Simulation summary

[DFT-r2SCAN] Os [P63/mmc], Ni diffusing by the vacancy mechanism, on the Os sublattice, in a pair with one Os vacancy: Q_Bader(Ni), lowest-energy state = 0.13 e, magnetic moment of Ni in the lowest-energy state = 0 μ_B, defect-induced volume change upon relaxation, lowest-energy state = -6.6 Å^3, shortest Ni–Os interatomic distance in the most stable configuration = 2.66 angstrom
[DFT-r2SCAN] W [Pm-3n], interstitial Ni: q_Bader(Ni) = -0.90 e, Ni magnetic moment = 0 μ_B, V_rel = 14.9 Å^3, shortest nickel-tungsten distance = 2.20 angstrom
[DFT-r2SCAN] ZrSi2 [Cmcm], Ni diffusing by the vacancy mechanism, substitutional on the Zr site, bound to V_Zr, lattice parameters c < a < b: Bader charge on Ni at the saddle point = -1.11 e, m_Ni at the TS = 0 μ_B, relaxation volume at the saddle point = 1.5 Å^3, minimum Ni-Si distance at the transition state = 2.19 angstrom, minimum Ni-Zr distance at the transition state = 2.63 angstrom
[DFT-r2SCAN] Ni interstitial in a-SiOCN with 11% H, total charge 0, sample mean over the set of cells (remark: the glass is a bond-switching model): Bader charge of Ni at the transition state of migration = 0.19 e, N↑ − N↓ at the saddle point of migration = 0.0 μ_B, NN distance of Ni (migration transition state, TS) = 1.77 angstrom, strain energy of the glass at the transition state of migration = 1.07 eV